DFT-r2SCAN run on AuGe3Y3 [#12] finished: E_f = -0.92 eV/atom
r2SCAN+rVV10 run on AlCl4H4N [#88] finished: electron effective mass in the ab plane = 0.45 m0, electron effective mass along c = 0.42 m0
DFT-r2SCAN run on CaGaLaPd [#38] finished: N(E_F) = 0.85 per eV per atom
r2SCAN+rVV10 run on C21H15FO2 [#4] finished: electron density-of-states effective mass = 9.9 m0, conduction band effective density of states N_c at 300 K = 7.8e+20 per cm³, energy offset of the second conduction band from the first = 0.00 eV, m_h* = 13 m0, effective hole mass for density of states calculations = 14 m0, effective density of states in the valence band at 300 K = 1.3e+21 per cm³